Computed values

Formula & System & Method & Remark & Result \\
\hline
Pt(111) (clean surface) & surface Pt atom (bonded to 9 Pt, and to Cl of the adsorbate; level with the adsorbate-free surface's top heavy atom; one of 6 alike) beside the adsorbed product of the step TiCl3* → TiCl2* + Cl* (earlier: TiCl4 dissociates at its bond to Cl), coverage 0.94 per nm² & r2SCAN ΔSCF on r2SCAN+rVV10 geometries & its lab check passed, but had no case like this; the program warned about the relaxation's electronic state; the product may have lower forms & Pt 4f7/2 binding energy (referenced to the Fermi level, calibrated to one measured line) 70.97 eV; E$_{B}$(Pt 4f7/2) − E$_{B}$(substrate Pt 4f7/2) -0.09 eV; ΔBE_initial(Pt 4f7/2) vs. substrate peak -0.20 eV; relaxation contribution to the Pt 4f7/2 chemical shift with respect to the substrate peak 0.11 eV \\
clean Ge(100)-p(2×2) surface with asymmetric dimers & Pt atom (in C8H13Pt; bonded to 7 C, and to Ge of the surface) of reacted Pt(MeCp)Me3 (split into C8H13Pt (on Ge) and CH3 (on Ge)), coverage 0.78 per nm² & r2SCAN ΔSCF on r2SCAN+rVV10 geometries & its lab check passed, but had no case like this; its calibration, in a metal, may not carry over; other products may be lower; less sure for a transition metal in a compound & binding energy E$_{b}$ of the platinum 4f7/2 level with respect to the vacuum level of the surface without adsorbates (calibrated to one measured line) 78.07 eV \\
bare cubic TaN(100), distorted & Pt atom (bonded to 4 C, and to Ta of the surface) of intact adsorbed Pt(MeCp)Me3, coverage 0.65 per nm² & PBEsol ΔSCF on r2SCAN+rVV10 geometries & its lab check passed, but had no case like this; the thin slab distorts; the surface is metastable, as it has a lower form; partly dissociated, with a bond stretched by over 18%; the slab is probably too thin, so it may be 0.4 eV off; its calibration, in a metal, may not carry over; less sure for a transition metal in a compound & Pt 4f7/2 binding energy (referenced to the Fermi level, calibrated to one measured line) 72.74 eV \\